r²SCAN+rVV10//rev-vdW-DF2 run on solid Fe(C8H7)(C5H5) (C8H7 has SMILES CC#Cc1ccc[cH-]1), molecular crystal, space group P-1, 4 formula units per primitive cell (remark: the same calculation in rev-vdW-DF2 missed its lab check on differences between like compounds) finished: E_sub (no ZPE or thermal corrections) = 105.5 kJ mol⁻¹, subl. enthalpy (298 K) = 99.6 kJ mol⁻¹
r²SCAN-D4//rev-vdW-DF2 run on solid Ni(C12H15N2Si)2 (C12H15N2Si has SMILES C[Si](C)(C)[N-]c1cccc2cccnc12), molecular crystal, space group C2/c, 4 formula units per primitive cell (remark: the same calculation in rev-vdW-DF2 missed its lab check on differences between like compounds) finished: E_sub (no ZPE or thermal corrections) = 153.2 kJ mol⁻¹, enthalpy of sublimation at 298 K, estimated as the static sublimation energy minus 2RT = 148.2 kJ mol⁻¹, ΔE_disp (D4 part of the static sublimation energy) = 106.3 kJ mol⁻¹
r²SCAN-D4//rev-vdW-DF2 run on solid Lu(C13H28N3)3 (C13H28N3 has SMILES CC(C)N=C([N-]C(C)C)N(C(C)C)C(C)C), molecular crystal, space group P21/c, 4 formula units per primitive cell, hypothetical packing copied from the Ce analogue (remark: the same calculation in rev-vdW-DF2 missed its lab check on differences between like compounds) finished: E_sub (no ZPE or thermal corrections) = 151.4 kJ mol⁻¹, enthalpy of sublimation at 298 K, estimated as the static sublimation energy minus 2RT = 146.4 kJ mol⁻¹, ΔE_disp (D4 part of the static sublimation energy) = 119.0 kJ mol⁻¹
PBE0-D4//rev-vdW-DF2 run on solid Pt(C8H8NO)2 (C8H8NO has SMILES CC([O-])=Cc1ccccn1), molecular crystal, space group P21/c, 2 formula units per primitive cell, hypothetical packing copied from the Pd analogue (remark: the same calculation in rev-vdW-DF2 missed its lab check on differences between like compounds) finished: E_sub (no ZPE or thermal corrections) = 145.4 kJ mol⁻¹, subl. enthalpy (298 K) = 141.6 kJ mol⁻¹, ΔE_disp (D4 part of the static sublimation energy) = 168.8 kJ mol⁻¹
rev-vdW-DF2 run on solid Fe(C8H18N3)2(tmeda) (C8H18N3 has SMILES CC(C)(C)N=N[N-]C(C)(C)C), molecular crystal, space group C2/c, 2 formula units per primitive cell (remark: this method missed its lab check on differences between like compounds; this functional's sublimation energies depend on the pseudopotentials) finished: E_sub (no ZPE or thermal corrections) = 140.9 kJ mol⁻¹, enthalpy of sublimation at 298 K, estimated as the static sublimation energy minus 2RT = 136.0 kJ mol⁻¹, E(unrelaxed isolated molecule) − E(crystal per molecule) = 149.5 kJ mol⁻¹, conformational energy change from the in-crystal to the relaxed gas-phase geometry = -8.6 kJ mol⁻¹
rev-vdW-DF2 run on solid Cr(tBu-amd)2(C5H7N2) (C5H7N2 has SMILES Cc1cc(C)[n-]n1), molecular crystal, space group P21/c, 4 formula units per primitive cell (remark: this method missed its lab check on differences between like compounds; this functional's sublimation energies depend on the pseudopotentials) finished: E_sub (no ZPE or thermal corrections) = 141.0 kJ mol⁻¹, enthalpy of sublimation at 298 K, estimated as the static sublimation energy minus 2RT = 136.0 kJ mol⁻¹, E(unrelaxed isolated molecule) − E(crystal per molecule) = 146.0 kJ mol⁻¹, conformational energy change from the in-crystal to the relaxed gas-phase geometry = -5.0 kJ mol⁻¹
r²SCAN-D4//rev-vdW-DF2 run on solid Ni(C14H14) (C14H14 has SMILES C(=CCc1cc[cH-]c1)Cc1cc[cH-]c1), molecular crystal, space group P21/c, 8 formula units per primitive cell (remark: the same calculation in rev-vdW-DF2 missed its lab check on differences between like compounds) finished: E_sub (no ZPE or thermal corrections) = 92.9 kJ mol⁻¹, enthalpy of sublimation at 298 K, estimated as the static sublimation energy minus 2RT = 88.0 kJ mol⁻¹, ΔE_disp (D4 part of the static sublimation energy) = 59.3 kJ mol⁻¹
r²SCAN-D4//rev-vdW-DF2 run on solid Co(tmeda)(C3H9SSi)2 (C3H9SSi has SMILES C[Si](C)(C)[S-]), molecular crystal, space group C2/c, 6 formula units per primitive cell (remark: the same calculation in rev-vdW-DF2 missed its lab check on differences between like compounds) finished: E_sub (no ZPE or thermal corrections) = 128.2 kJ mol⁻¹, enthalpy of sublimation at 298 K, estimated as the static sublimation energy minus 2RT = 123.2 kJ mol⁻¹, ΔE_disp (D4 part of the static sublimation energy) = 76.5 kJ mol⁻¹